With rev-vdW-DF2, we obtain for HCOOH adsorbed on Ru(0001) precovered with 2.9 tmm per nm² (1.02 nm² cell, tmm: trimethylenemethane) a d_min(O–Ru), adsorbate O to surface Ru of 2.09 angstrom, a d_min(C–Ru), adsorbate C to surface Ru of 2.14 angstrom, a maximum O-C bond length within the adsorbate of 1.51 angstrom, a r(C–H) within the adsorbate of 1.11 angstrom and a r(O–H) within the adsorbate of 0.98 angstrom.